Mn6O [P-31m, #162] was studied in SCAN, where its DOS near E_F (about ±0.2 eV) equals 1.014 states/eV per atom.
Within DFT (PBEsol), TiVO4 [I-4m2, #119] is found to have a DOS near E_F (about ±0.2 eV) of 0.522 states/eV per atom, a spin polarization near E_F of 90.12 % and a largest single-site spin moment (m_max) of 0.905 Bohr magnetons.
Within r2SCAN meta-GGA, FePd2Se2 [Ibam] (-0.8% uniaxial strain along [010]) is found to have a DOS near E_F (about ±0.2 eV) of 0.550 states/eV per atom, a spin polarization near E_F of 4.93 % and a largest single-site spin moment (m_max) of 2.807 Bohr magnetons.
Ti2Sn [P6_3/mmc, #194] (+1.2% biaxial strain in the (10-10) plane) was studied in DFT-LDA, where its DOS near E_F (about ±0.2 eV) equals 0.602 states/eV per atom, its total energy per atom referenced to zero strain equals 3.650 meV per atom and its average of the two in-plane principal stresses (tension taken as positive) equals 2.690 GPa.
Within AM05, Co2Rh3Pt2 [C2/m, #12] is found to have a DOS near E_F (about ±0.2 eV) of 1.349 states/eV per atom, a spin polarization near E_F of -11.28 % and a largest single-site spin moment (m_max) of 1.888 Bohr magnetons.
UCo5Si3 [P4/mmm, #123] (+2.25% biaxial strain in the (001) plane) was studied in HISS, where its DOS near E_F (about ±0.2 eV) equals 0.306 states/eV per atom, its spin polarization near E_F equals -12.84 % and its largest single-site spin moment (m_max) equals 2.150 Bohr magnetons.
Within OFR2, CrIr3 [Pm-3m, #221] is found to have a DOS near E_F (about ±0.2 eV) of 0.704 states/eV per atom, an average v_F of 5.819 10⁵ m/s, a spin polarization near E_F of 40.46 % and a largest single-site spin moment (m_max) of 1.923 Bohr magnetons.
Within r2SCAN-L, In2GaSbN4 [Amm2, #38] (on the lattice of In2GaAlN4) is found to have a DOS near E_F (about ±0.2 eV) of 0.260 states/eV per atom.
Bi2Te3-type indium(III) telluride (at 2 GPa) was studied in PBEsol+D3(BJ), where its DOS near E_F (about ±0.2 eV) equals 0.273 states/eV per atom.
Within DFT (PBEsol), IrAg2CuAl4 [P3m1, #156] is found to have a DOS near E_F (about ±0.2 eV) of 0.224 states/eV per atom.
Within r2SCAN+rVV10, CeCoSi [P4/nmm, #129] is found to have a DOS near E_F (about ±0.2 eV) of 1.012 states/eV per atom, a spin polarization near E_F of 80.37 % and a largest single-site spin moment (m_max) of 0.673 Bohr magnetons.
Within DFT-LDA, zirconium monosulfide [P4/nmm, #129] (+2% uniaxial strain along [100]) is found to have a DOS near E_F (about ±0.2 eV) of 0.641 states/eV per atom, an average v_F of 5.275 10⁵ m/s, a total energy per atom referenced to zero strain of 1.938 meV per atom and a tension-positive uniaxial stress of 2.090 GPa.
Pd4Ge [P4/nbm, #125] (on the lattice of Au4Ge) was studied in PBEsol+SOC (remark: doubtful), where its DOS near E_F (about ±0.2 eV) equals 0.566 states/eV per atom.
InGeP [Cm, #8] was studied in OFR2, where its DOS near E_F (about ±0.2 eV) equals 0.360 states/eV per atom.
Within LDA (VWN)+SOC, La2Rh3Zn [R-3m, #166] is found to have a DOS near E_F (about ±0.2 eV) of 0.488 states/eV per atom.
sodium titanium disulfide [P-3m1, #164] (at 15 GPa) was studied in AM05, where its DOS near E_F (about ±0.2 eV) equals 0.423 states/eV per atom and its average v_F equals 4.341 10⁵ m/s.
Within DFT (PBEsol), Fe2Rh5Pt [I4/mmm, #139] is found to have a DOS near E_F (about ±0.2 eV) of 0.982 states/eV per atom, a spin polarization near E_F of 24.89 %, a largest single-site spin moment (m_max) of 2.999 Bohr magnetons, a MAE per atom (> 0 for easy axis) of -0.087 meV per atom, a magnetocrystalline anisotropy energy density (positive for an easy axis) of -1.048 MJ/m³ and a local orbital moment on the most magnetic species of 0.060 Bohr magnetons.
Within optB88-vdW, rock-salt titanium carbide (+1% uniaxial strain along [110]) is found to have a DOS near E_F (about ±0.2 eV) of 0.148 states/eV per atom.
Within r2SCAN+rVV10, YbPt [Pm-3m, #221] (+1.2% biaxial strain in the (111) plane) is found to have a DOS near E_F (about ±0.2 eV) of 0.223 states/eV per atom, an average v_F of 3.032 10⁵ m/s, a total energy per atom referenced to zero strain of 3.108 meV per atom and an average of the two in-plane principal stresses (tension taken as positive) of 2.076 GPa.
Ir2Co3PtAl2 [Pmmm, #47] (+0.5% biaxial strain in the (001) plane) was studied in r2SCAN meta-GGA, where its DOS near E_F (about ±0.2 eV) equals 0.473 states/eV per atom, its spin polarization near E_F equals -41.54 %, its largest single-site spin moment (m_max) equals 1.970 Bohr magnetons, its total energy per atom referenced to zero strain equals 0.508 meV per atom and its average of the two in-plane principal stresses (tension taken as positive) equals 1.300 GPa.
Sc6PtTe2 [P-62m, #189] was studied in SCAN+rVV10, where its DOS near E_F (about ±0.2 eV) equals 1.153 states/eV per atom.
HfCuSi [P6_3/mmc, #194] was studied in r2SCAN-L, where its DOS near E_F (about ±0.2 eV) equals 0.361 states/eV per atom.
SrIr2O6 [P-31m, #162] was studied in DFT-LDA, where its DOS near E_F (about ±0.2 eV) equals 0.859 states/eV per atom, its spin polarization near E_F equals 22.21 % and its largest single-site spin moment (m_max) equals 0.427 Bohr magnetons.
In the lab, Fe3Ga (Fm-3m) shows an ordered moment of 2.18 μB (for Fe, 298 K, site D). Within WC, L12 Fe3Ga [Pm-3m] is found to have a DOS near E_F (about ±0.2 eV) of 0.491 states/eV per atom, an average v_F of 2.781 10⁵ m/s, a spin polarization near E_F of -23.20 % and a largest single-site spin moment (m_max) of 2.340 Bohr magnetons.
Within HSE06 hybrid DFT, RbSnTe2 [I4/mcm, #140] is found to have a DOS near E_F (about ±0.2 eV) of 0.261 states/eV per atom.
LaTa2Si2 [I4/mmm] was studied in DFT (PBEsol), where its DOS near E_F (about ±0.2 eV) equals 0.367 states/eV per atom.
Within TPSS, MgZrCu [P4/nmm, #129] is found to have a DOS near E_F (about ±0.2 eV) of 0.456 states/eV per atom.
Within WC, NbRuCoIr [F-43m, #216] is found to have a DOS near E_F (about ±0.2 eV) of 1.951 states/eV per atom, an average v_F of 1.966 10⁵ m/s, a spin polarization near E_F of -32.37 % and a largest single-site spin moment (m_max) of 1.113 Bohr magnetons.
Within DFT (PBEsol), Fe4PtNi3 [C2/m, #12] is found to have a DOS near E_F (about ±0.2 eV) of 0.647 states/eV per atom, a spin polarization near E_F of -36.39 % and a largest single-site spin moment (m_max) of 2.641 Bohr magnetons.
Within LAK, Sr2ScRuO6 [P4/mmm, #123] is found to have a DOS near E_F (about ±0.2 eV) of 0.682 states/eV per atom.
Hf2B3C [Imm2, #44] (-3% uniaxial strain along [010], other dimensions held) was studied in DFT (PBEsol), where its DOS near E_F (about ±0.2 eV) equals 0.272 states/eV per atom, its total energy per atom referenced to zero strain equals 10.94 meV per atom and its tension-positive uniaxial stress equals -12.76 GPa.
Within DFT (PBEsol), Fe6GaSn [P4/mmm, #123] is found to have a DOS near E_F (about ±0.2 eV) of 0.829 states/eV per atom, a spin polarization near E_F of -37.84 %, a largest single-site spin moment (m_max) of 2.537 Bohr magnetons, a MAE per atom (> 0 for easy axis) of -0.024 meV per atom, a magnetocrystalline anisotropy energy density (positive for an easy axis) of -0.320 MJ/m³ and a local orbital moment on the most magnetic species of 0.059 Bohr magnetons.